Simulation summary

At the PBEsol level, CoSn4 (100) [No. 125] (slab thickness = 9.3 Å) shows a computed bandgap energy of 0.0 eV.